DFT results

Task: estimate the HSE06 ΔSCF on r²SCAN+rVV10 geometries result for a C atom (in C2H9N2Si; bonded to 3 H and N; one of 2 alike) of the adsorbed product of the step O-SiH(NMe2)2* + NH3 → O-SiH(NH2)(NMe2)* + HNMe2 (earlier: SiH(NMe2)3 binds at O-H and loses NMe2 as HNMe2) on silanol-terminated SiO$_2$ (α-cristobalite, (101) face) with 4.9 single ≡Si–OH sites per nm² (coverage 0.61 per nm²) (remark: not checked against measurements; the product may have lower forms).
Answer: chemical shift ΔE$_b$ of the C 1s core level relative to C with 3 H and one N as bonded neighbours in an isolated HSi(NMe2)3 molecule 0.02 eV

Task: estimate the HSE06 ΔSCF on r²SCAN+rVV10 geometries result for a C atom (bonded to 3 H and C; 2.0 Å above the adsorbate-free surface's top heavy atom; one of 2 alike) of intact adsorbed AlEt3 on beta-Si$_3$N$_4$ (0001) (clean surface) (coverage 0.67 per nm²) (remark: not checked against measurements; the surface is metastable, as it has a lower form; at best metastable, as a reacted form is lower).
Answer: C 1s XPS chemical shift vs. C bonded to 3 H and one C in gaseous triethylaluminium 0.58 eV